Calculated properties

When MoTc7Zr4 in No. 164 (spin-orbit: if heavy) is calculated with r²SCAN, the logarithmic mean energy of the phonons that couple in r2SCAN, with any correction for spin-orbit coupling is 13.1 meV, the London penetration depth without defects in r2SCAN, with any correction for spin-orbit coupling is 78 nm, the coherence length without defects in r2SCAN, with any correction for spin-orbit coupling is 11 nm, the spread of the superconducting gap over the Fermi surface in r2SCAN, with any correction for spin-orbit coupling is 23 % and the product of λ and the phonons' mean square energy in r2SCAN, with any correction for spin-orbit coupling is 346 meV².
We ran r²SCAN on C2TiV in No. 164 (spin-orbit: if heavy) and found that its logarithmic mean energy of the phonons that couple in r2SCAN, with any correction for spin-orbit coupling is 25.6 meV, its London penetration depth without defects in r2SCAN, with any correction for spin-orbit coupling is 79 nm, its coherence length without defects in r2SCAN, with any correction for spin-orbit coupling is 17 nm, its spread of the superconducting gap over the Fermi surface in r2SCAN, with any correction for spin-orbit coupling is 81 % and its product of λ and the phonons' mean square energy in r2SCAN, with any correction for spin-orbit coupling is 1259 meV².
We ran r²SCAN on NNb12Zr2 in No. 99 (spin-orbit: if heavy) and found that its logarithmic mean energy of the phonons that couple in r2SCAN, with any correction for spin-orbit coupling is 12.1 meV, its London penetration depth without defects in r2SCAN, with any correction for spin-orbit coupling is 52 nm, its coherence length without defects in r2SCAN, with any correction for spin-orbit coupling is 15 nm, its spread of the superconducting gap over the Fermi surface in r2SCAN, with any correction for spin-orbit coupling is 27 %, its product of λ and the phonons' mean square energy in r2SCAN, with any correction for spin-orbit coupling is 363 meV² and its thermodynamic critical field at 0 K is 304 mT.
When ZnZr3 in No. 129 (spin-orbit: if heavy) is calculated with r²SCAN, the logarithmic mean energy of the phonons that couple in r2SCAN, with any correction for spin-orbit coupling is 11.7 meV, the London penetration depth without defects in r2SCAN, with any correction for spin-orbit coupling is 67 nm, the coherence length without defects in r2SCAN, with any correction for spin-orbit coupling is 60 nm, the spread of the superconducting gap over the Fermi surface in r2SCAN, with any correction for spin-orbit coupling is 30 % and the product of λ and the phonons' mean square energy in r2SCAN, with any correction for spin-orbit coupling is 159 meV².
We ran r²SCAN on La2Y in No. 63 (spin-orbit: if heavy) and found that its logarithmic mean energy of the phonons that couple in r2SCAN, with any correction for spin-orbit coupling is 6.7 meV, its London penetration depth without defects in r2SCAN, with any correction for spin-orbit coupling is 114 nm, its coherence length without defects in r2SCAN, with any correction for spin-orbit coupling is 21 nm, its spread of the superconducting gap over the Fermi surface in r2SCAN, with any correction for spin-orbit coupling is 24 % and its product of λ and the phonons' mean square energy in r2SCAN, with any correction for spin-orbit coupling is 75 meV².
We ran r²SCAN on aluminum diboride in No. 191 (spin-orbit: if heavy) and found that its logarithmic mean energy of the phonons that couple in r2SCAN, with any correction for spin-orbit coupling is 47.4 meV, its London penetration depth without defects in r2SCAN, with any correction for spin-orbit coupling is 26 nm, its coherence length without defects in r2SCAN, with any correction for spin-orbit coupling is 535 nm, its spread of the superconducting gap over the Fermi surface in r2SCAN, with any correction for spin-orbit coupling is 98 % and its product of λ and the phonons' mean square energy in r2SCAN, with any correction for spin-orbit coupling is 1621 meV².
We ran r²SCAN on ScMo2C2H in No. 164 (spin-orbit: if heavy) and found that its logarithmic mean energy of the phonons that couple in r2SCAN, with any correction for spin-orbit coupling is 35.9 meV, its London penetration depth without defects in r2SCAN, with any correction for spin-orbit coupling is 66 nm, its coherence length without defects in r2SCAN, with any correction for spin-orbit coupling is 26 nm, its spread of the superconducting gap over the Fermi surface in r2SCAN, with any correction for spin-orbit coupling is 39 % and its product of λ and the phonons' mean square energy in r2SCAN, with any correction for spin-orbit coupling is 2023 meV².
When Y3CS in C2 (spin-orbit: if heavy) is calculated with r²SCAN, the logarithmic mean energy of the phonons that couple in r2SCAN, with any correction for spin-orbit coupling is 22.2 meV and the product of λ and the phonons' mean square energy in r2SCAN, with any correction for spin-orbit coupling is 228 meV².
When MoNb3TiV7 in No. 160 (spin-orbit: if heavy) is calculated with r²SCAN, the logarithmic mean energy of the phonons that couple in r2SCAN, with any correction for spin-orbit coupling is 18.8 meV, the London penetration depth without defects in r2SCAN, with any correction for spin-orbit coupling is 104 nm, the coherence length without defects in r2SCAN, with any correction for spin-orbit coupling is 14 nm, the spread of the superconducting gap over the Fermi surface in r2SCAN, with any correction for spin-orbit coupling is 37 %, the product of λ and the phonons' mean square energy in r2SCAN, with any correction for spin-orbit coupling is 410 meV² and the thermodynamic critical field at 0 K is 170 mT.
When rock-salt ZrN in Fm-3m (spin-orbit: if heavy) is calculated with r²SCAN, the logarithmic mean energy of the phonons that couple in r2SCAN, with any correction for spin-orbit coupling is 29.4 meV, the London penetration depth without defects in r2SCAN, with any correction for spin-orbit coupling is 30 nm, the coherence length without defects in r2SCAN, with any correction for spin-orbit coupling is 56 nm, the spread of the superconducting gap over the Fermi surface in r2SCAN, with any correction for spin-orbit coupling is 46 % and the product of λ and the phonons' mean square energy in r2SCAN, with any correction for spin-orbit coupling is 1221 meV².
We ran r²SCAN on NO5Sc8 in No. 47 (spin-orbit: if heavy) and found that its logarithmic mean energy of the phonons that couple in r2SCAN, with any correction for spin-orbit coupling is 31.1 meV, its London penetration depth without defects in r2SCAN, with any correction for spin-orbit coupling is 81 nm, its coherence length without defects in r2SCAN, with any correction for spin-orbit coupling is 268 nm, its spread of the superconducting gap over the Fermi surface in r2SCAN, with any correction for spin-orbit coupling is 38 %, its product of λ and the phonons' mean square energy in r2SCAN, with any correction for spin-orbit coupling is 555 meV² and its thermodynamic critical field at 0 K is 12 mT.
When Al7Ti in No. 123 (spin-orbit: if heavy) is calculated with r²SCAN, the logarithmic mean energy of the phonons that couple in r2SCAN, with any correction for spin-orbit coupling is 23.8 meV, the London penetration depth without defects in r2SCAN, with any correction for spin-orbit coupling is 42 nm, the coherence length without defects in r2SCAN, with any correction for spin-orbit coupling is 127 nm, the spread of the superconducting gap over the Fermi surface in r2SCAN, with any correction for spin-orbit coupling is 56 % and the product of λ and the phonons' mean square energy in r2SCAN, with any correction for spin-orbit coupling is 469 meV².
We ran r²SCAN on Si3Tc5 in No. 140 (spin-orbit: if heavy) and found that its logarithmic mean energy of the phonons that couple in r2SCAN, with any correction for spin-orbit coupling is 15.8 meV, its London penetration depth without defects in r2SCAN, with any correction for spin-orbit coupling is 95 nm, its coherence length without defects in r2SCAN, with any correction for spin-orbit coupling is 13 nm, its spread of the superconducting gap over the Fermi surface in r2SCAN, with any correction for spin-orbit coupling is 36 % and its product of λ and the phonons' mean square energy in r2SCAN, with any correction for spin-orbit coupling is 386 meV².
When MoTc3Zr2 in No. 194 (spin-orbit: if heavy) is calculated with r²SCAN, the logarithmic mean energy of the phonons that couple in r2SCAN, with any correction for spin-orbit coupling is 12.3 meV, the London penetration depth without defects in r2SCAN, with any correction for spin-orbit coupling is 80 nm, the coherence length without defects is 7 nm, the spread of the superconducting gap over the Fermi surface in r2SCAN, with any correction for spin-orbit coupling is 33 % and the product of λ and the phonons' mean square energy in r2SCAN, with any correction for spin-orbit coupling is 408 meV².
When ZrNb2C3 in P4/nmm (spin-orbit: if heavy) is calculated with r²SCAN, the logarithmic mean energy of the phonons that couple in r2SCAN, with any correction for spin-orbit coupling is 20.7 meV, the London penetration depth without defects is 48 nm, the coherence length without defects in r2SCAN, with any correction for spin-orbit coupling is 29 nm, the spread of the superconducting gap over the Fermi surface in r2SCAN, with any correction for spin-orbit coupling is 69 % and the product of λ and the phonons' mean square energy in r2SCAN, with any correction for spin-orbit coupling is 1275 meV².
When AlNScY2 in No. 123 (spin-orbit: if heavy) is calculated with r²SCAN, the logarithmic mean energy of the phonons that couple in r2SCAN, with any correction for spin-orbit coupling is 21.9 meV and the product of λ and the phonons' mean square energy in r2SCAN, with any correction for spin-orbit coupling is 232 meV².